Computed values

A nanosheet of Hf2Zr3S7Se3 (Cm) (2 ML) was studied in rVV10 (remark: doubtful), where its CBM effective mass equals 0.49 m0. Ga4Se3S (Pmc2_1) was studied in rVV10, where its CBM effective mass equals 0.10 m0. Within WC, SiCO4 (P1) is found to have a CBM effective mass of 1.21 m0. Within rMS-RPBEl, CaAgAsO4 (I-4) is found to have a CBM effective mass of 0.52 m0. Hf2ZrTi2S10 (C2/m) was studied in SOGGA (remark: doubtful), where its CBM effective mass equals 0.65 m0. Within HSE06, AgGaSeS (Pc) is found to have a CBM effective mass of 0.15 m0. Within HSE06, TlSe-type KInS2 (I4/mcm) is found to have a CBM effective mass of 0.29 m0. Within PBEsol, BeCdSe2 (Pmn2_1) is found to have a CBM effective mass of 0.15 m0. RbTlTaSBr5 (Imm2) was studied in PBEsol, where its CBM effective mass equals 0.98 m0. Ti4FeRu3Al8 (P-43m) was studied in SCAN, where its CBM effective mass equals 0.46 m0. Within WC, Pb3S2Se (P2_1/m) is found to have a CBM effective mass of 0.14 m0. La3YO6 (Cm) was studied in PBEsol, where its CBM effective mass equals 1.24 m0. Within PBEsol, RbKZn2P2 (P-3m1) is found to have a CBM effective mass of 0.14 m0. ilmenite-type CuVO3 (R-3) was studied in PBEsol, where its CBM effective mass equals 1.56 m0. In2TeSe (P-3m1) was studied in HSE06+D3, where its CBM effective mass equals 0.12 m0. Within r2SCAN, Cd4HfSn3O12 (P-1) is found to have a CBM effective mass of 0.23 m0. A sheet of Mn3PtS8 (R-3m) (1 layer) was studied in HISS, where its CBM effective mass equals 0.49 m0. A sheet of LaH2I (R-3m) (1 layer) was studied in rVV10, where its CBM effective mass equals 1.52 m0. Within r²SCAN+D3(BJ)-ATM, RbNa4I5 (C2/m) is found to have a CBM effective mass of 0.30 m0. Within TASK, a sheet of SbSeCl (R-3m) (2 layers) is found to have a CBM effective mass of 0.22 m0. BaGa2Te4 (Cccm) was studied in PBEsol, where its CBM effective mass equals 0.22 m0. Within rVV10, U2S3OCl4 (R3m) is found to have a CBM effective mass of 5.35 m0. CaAg2SiSe4 (I222) was studied in BLYP, where its CBM effective mass equals 0.21 m0. Al2B4SbPAs4 (Cm) was studied in r2SCAN (remark: doubtful), where its CBM effective mass equals 0.35 m0. Within LDA, K2MnH6 (Fm-3m) is found to have a CBM effective mass of 3.04 m0. AlGaTeSe4 (I-4) was studied in PBEsol+D3(BJ), where its CBM effective mass equals 0.20 m0. A sheet of TeSe2 (C2/m) (3 layers) was studied in HSE06+D3, where its CBM effective mass equals 0.24 m0. Within r²SCAN+SOC, Cs2Rb2ZnBi2 (R-3m) is found to have a CBM effective mass of 0.24 m0. BaCaZnAs2 (Cmc2_1) was studied in r2SCAN, where its CBM effective mass equals 0.31 m0. Sc3Ag3Te2Se4 (C2/m) was studied in LAK (remark: doubtful), where its CBM effective mass equals 0.66 m0. Within TASK, PbAt2 (R-3m) is found to have a CBM effective mass of 0.29 m0. Within r2SCAN, YInO3 (Pnma) is found to have a CBM effective mass of 0.39 m0.